Compound, Symmetry, Method, Logarithmic volume derivative of the magnetic moment, Bulk modulus of elasticity [GPa]
Fe10ZrLa, Pmmm, r2SCAN meta-GGA, 0.73, 122
Zr3Fe2Co, P4/mmm, r2SCAN meta-GGA, 5.63, 75.3
Ru2La8C, C2/m, r2SCAN meta-GGA, 4.92, 19.3